DFT results

compound, space group, theory, result, measured
triclinic C14H8CuN6O2, P-1, r²SCAN+rVV10, electron effective mass along a direction 19° from [100] 3.5 m₀; effective electron mass at 9° to the [111] direction 10 m₀; effective electron mass at 16° to the [11−1] direction 11 m₀, -
monoclinic CsZn4(BO3)3, P2/c, r2SCAN, effective electron mass at 10° to the [101] direction 0.51 m₀; electron mass transverse to that direction 0.45 m₀, -
Ca2Ti2SnO8, C2/m, r2SCAN, electron effective mass me* along the b direction 1.1 m₀; electron effective mass along a direction 4° from [100] 6.5 m₀; me* at 4° from the ab-plane normal 40 m₀, -
monoclinic PaO(PO4), C2/c, r2SCAN, me*[001] 13 m₀, -
orthorhombic lanthanum gold telluride (LaAuTe2), Pbcm, r²SCAN+rVV10, me*[001] 0.13 m₀; electron effective mass me* along the b direction 0.42 m₀; electron effective mass along the a axis 0.67 m₀, -
hexagonal moly disulfide, P-6m2, r²SCAN+rVV10, in-plane electron effective mass m*ab 0.50 m₀; me*[001] 6.5 m₀, "MoS2 (P63/mmc): electron mass = 0.85 m_e (approximate, electron-doped surface layer, density of order 1e13 cm-2, ARPES)"
trigonal barium copper hydride (Ba7Cu3H17), P31c, r2SCAN, in-plane electron effective mass m*ab 1.7 m₀; me*[001] 0.95 m₀, -
monoclinic K2Cd2Te2S, C2/m, r²SCAN+rVV10, electron effective mass me* along the b direction 0.20 m₀; effective electron mass at 7° to the a* axis 0.24 m₀; electron effective mass at 7° from the c axis 0.42 m₀, -
monoclinic BGGSe, C2/c, r²SCAN+rVV10, effective electron mass at 2° to the [10−1] direction 0.48 m₀; me* at 21° from the ab-plane normal 1.0 m₀; electron effective mass me* along the b direction 2.0 m₀, -
tetragonal barium hafnium nitride (BaHfN2), I-42d, r2SCAN, in-plane electron effective mass m*ab 0.96 m₀; me*[001] 5.9 m₀, -
monoclinic lead diiodate, P2_1/c, r2SCAN, me* at 6° from the ab-plane normal 0.84 m₀; electron effective mass along a direction 6° from [100] 1.7 m₀; electron effective mass me* along the b direction 2.4 m₀, -
monoclinic lanthanum osmium oxide (La3Os2O10), C2/m, r2SCAN, electron effective mass at 8° from the c axis 7.1 m₀; electron effective mass me* along the b direction 19 m₀; effective electron mass at 8° to the a* axis 32 m₀, -
orthorhombic SrBiO2I, Cmcm, r2SCAN, me*[001] 0.37 m₀; electron effective mass along the a axis 0.45 m₀; electron effective mass me* along the b direction 3.0 m₀, -
TlTi2Br6, C2/m, r²SCAN+U+rVV10, effective electron mass at 3° to the a* axis 2.5 m₀; electron effective mass me* along the b direction 2.8 m₀; electron effective mass at 3° from the c axis 24 m₀, -
monoclinic actinium gallium zirconium oxide (AcGaZrO5), C2/c, r2SCAN, electron effective mass me* along the b direction 0.41 m₀; effective electron mass at 12° to the a* axis 0.48 m₀; electron effective mass at 12° from the c axis 0.53 m₀, -
orthorhombic K2BiWO4(PO4), Ibca, r2SCAN, electron effective mass along the a axis 1.5 m₀; electron effective mass me* along the b direction 2.3 m₀, -
Li2NpO3, Cmmm, r2SCAN, me*[001] 2.8 m₀; electron effective mass me* along the b direction 20 m₀; electron effective mass along the a axis 45 m₀, -
tetragonal Cu2GaBS4, I-4, r2SCAN, in-plane electron effective mass m*ab 0.40 m₀; me*[001] 0.54 m₀, -
Cs2BaCd2S4, C2/m, r²SCAN+rVV10, electron effective mass me* along the b direction 0.27 m₀; effective electron mass at 8° to the a* axis 0.33 m₀; electron effective mass at 8° from the c axis 0.41 m₀, -
orthorhombic rubidium scandium chloride (RbScCl4), Pbcn, r²SCAN+rVV10, me*[001] 21 m₀; electron effective mass along the a axis 29 m₀, -
Ba6As3Br2Cl, P-3m1, r²SCAN+rVV10, in-plane electron effective mass m*ab 0.47 m₀; me*[001] 0.46 m₀, -
C8H12N2O3, P-1, r²SCAN+rVV10, electron effective mass along a direction 8° from [100] 3.4 m₀; conduction-band effective mass 8° off the ac-plane normal 19 m₀, -
tetragonal LiGeBO4, I-4, r2SCAN, in-plane electron effective mass m*ab 0.63 m₀; me*[001] 0.54 m₀, -
Rb3LaCe2Se6, C2/m, r²SCAN+rVV10, electron effective mass along the a axis 15 m₀; electron effective mass me* along the b direction 15 m₀, -